Crystal; Space group; System; Theory; Remark; Result
IrCl(CO)3 adsorbed on Ir(111) precovered with 7.8 O per nm²; -; 1.03 nm² cell; optB88-vdW//rev-vdW-DF2; the same calculation in rev-vdW-DF2 missed its lab check on clean surfaces; adsorption energy (negative if bound) -1.88 eV
(21-31) twin boundary in hcp Ru with Cr solute; -; areal solute density 1/0.93 nm⁻²; r2SCAN; "only its sign was checked against measurements; the host has moments that may be an artifact"; "Rice-Wang change in the work of separation per solute atom (negative if embrittling) (solute left where the cleavage finds it) -0.14 eV; change in the work of separation per area (solute left where the cleavage finds it) -0.02 J/m²"
aqueous oxidation of the Si-B bond of SiH2(OH)-BH3⁻ (a cluster model of boron-doped silicon) by H2O2; -; 1 M etchant, 3 extra explicit solvent waters, competing path to the lowest found, oxidation in multiple steps; PBE0-D3(BJ)/SMD//B3LYP-D4; this method missed its lab check; Gibbs energy barrier at 25 °C (largest rise from the reactants or any minimum reached first) 133.2 kJ/mol
4H-SiC; P6_3mc; aluminum dopant on a silicon site neighboring a vanadium dopant on a silicon site, 4H polytype, charge -1, spin 1/2, on the hexagonal site of Si and the quasi-cubic site of Si, about Cs symmetry, nucleus: Al with 4 C at 1.97 to 2.00 Å, part of the defect, 3.09 Å from the atom with the most spin; r2SCAN on HSE06 geometries; the isotropic part lacks core polarization; "isotropic ²⁷Al hyperfine coupling a -2.17 MHz; axial ²⁷Al hyperfine coupling b (A∥ = a + 2b) -0.82 MHz"
rutile SnO2; P4_2/mnm; nitrogen-nitrogen pair (NO–NO), charge +2, spin 1, about C1 symmetry, nucleus: Sn with 5 O at 2.00 to 2.06 Å and 1 N at 2.26 Å, 3.17 Å from the atom with the most spin; HSE06; the isotropic part lacks core polarization; "principal ¹¹⁹Sn hyperfine value (smallest in size) -260 MHz; principal ¹¹⁹Sn hyperfine value (middle in size) -262 MHz; principal ¹¹⁹Sn hyperfine value (largest in size) -316 MHz"
a-InZnO (In:Zn = 1:3); -; "Zn atom (bonded to 4 O; 3.98 Å from the defect) at an O vacancy holding one H (charge +1; as H on metal; the missing O was bonded to 4 Zn; nearest metals Zn at 1.9 Å, Zn at 2.0 Å, Zn at 2.1 Å, Zn at 2.7 Å and Zn at 3.4 Å)"; r2SCAN; "not checked against measurements; a learned potential made the glass; without the cell's charged background, about 0.2 eV higher per unit of positive charge; with the core hole its sign may differ"; "initial-state Zn 1s binding-energy shift (relative to its element's mean in the defect-free film) -0.14 eV; initial-state Zn 1s binding-energy shift (relative to the same atom without the defect) 0.09 eV"
AlI3 on Al/Co-terminated CoAl(110) with 14.3 preadsorbed Al atoms/nm²; -; surface cell area 0.91 nm²; rev-vdW-DF2; "this method missed its lab check on clean surfaces; an adsorbate has partly split; it may split as it lands; a ligand has nearly left the adsorbed molecule"; change in adsorption energy from the clean surface (positive if weaker) 0.80 eV
AlH(N(CH3)2)2 adsorbed on Al/Ru-terminated RuAl(110); -; -; RPBE//rev-vdW-DF2; the same calculation in rev-vdW-DF2 missed its lab check on binding energies; "harmonic free energy of adsorption at 10 Pa (200 °C) -0.31 eV; harmonic free energy of adsorption at 10 Pa (300 °C) 0.01 eV; harmonic free energy of adsorption at 10 Pa (400 °C) 0.32 eV"
monoclinic HfO2; -; barium-tantalum pair (BaHf–TaHf), charge 0, spin 1/2, about C1 symmetry, nucleus: Hf with 7 O at 2.00 to 2.77 Å, 2.77 Å from the atom with the most spin; HSE06; "this charge is never the stable one; the isotropic part lacks core polarization"; "principal ¹⁷⁷Hf hyperfine value (smallest in size) -14.4 MHz; principal ¹⁷⁷Hf hyperfine value (middle in size) -15.3 MHz; principal ¹⁷⁷Hf hyperfine value (largest in size) -15.5 MHz"
layered hexagonal AlN co-doped with 12.5 cat% Sr and 12.5 cat% Ge, held flat; -; stress-free, Al36Sr6Ge6N48 SQS supercell, one configuration; r2SCAN+rVV10; -; "effective coordination number of Al 4.1; mean bond length of Al 1.948 Å; effective coordination number of Ge 4.4; mean bond length of Ge 1.945 Å; effective coordination number of Sr 4.8; mean bond length of Sr 2.349 Å"
gas-phase insertion Co(tmeda)Cl2 + SiF2 → Co(SiClF2)(tmeda)Cl; -; tmeda: tetramethylethylenediamine; ωB97X-D3(BJ); -; "Hirshfeld charge on the Co in the product 0.19 e; Hirshfeld charge on the Si in the product 0.28 e"
regular network Si-O bond near the interface of a-SiO2 with an a-Al2O3 overlayer; -; 0.4 Å into the amorphous Al2O3 from interface 1, total charge 0, reaction: among the atoms of Si-O + a free H atom, a step that breaks Al-O, Al-O and Al-O and forms Al-O and O-H; LC-ωPBE; "one path at one site in one model; a more direct path may be much lower; not checked against measurements"; "forward barrier 2.12 eV; reverse barrier 0.98 eV"